Simulation summary

Calculations on triclinic RbPTeO₅ in #2 with r²SCAN yield a field gradient Vzz (Rb) of -5.59 ×10²¹ V/m², a field gradient's asymmetry (Rb) of 0.69, a quadrupole coupling size (Rb) of 18.0 MHz, a highest NQR line (Rb) of 9.71 MHz, a field gradient Vzz (P) of -3.98 ×10²¹ V/m² and a field gradient's asymmetry (P) of 0.25.

Calculations on MgAgSn in F-43m with r²SCAN yield a volume of 22.6 Å³/atom.

Calculations on orthorhombic CsLuNiO₃ in #63 with HSE06 yield a sizes of the largest moments within atomic spheres (Ni) of 1.59 μB.

Calculations on tetragonal Pt₂AgAu in #99 with r²SCAN yield a field gradient Vzz (Ag) of -2.45 ×10²¹ V/m² and a field gradient's asymmetry (Ag) of 0.00.

With HSE06, we obtain for monoclinic Cs₂RaNb₂O₇ in #12 a theoretical band gap of 3.66 eV.

With HSE06, we obtain for C14H14N2O6Sn in C2/c a theoretical band gap of 4.21 eV.

Calculations on rhombohedral Sc₂HfC₂ in #166 with r²SCAN yield a nearest neighbours (Sc–C) of 2.24 Å and a nearest neighbours (Hf–C) of 2.35 Å.

Calculations on tetragonal Ta₄AlGe in #124 with r²SCAN yield a quadrupole coupling size (Al) of 5.43 MHz, a highest NQR line (Al) of 1.63 MHz, a field gradient Vzz (Ge) of 12.1 ×10²¹ V/m², a field gradient's asymmetry (Ge) of 0.00, a quadrupole coupling size (Ge) of 57.3 MHz and a highest NQR line (Ge) of 9.55 MHz.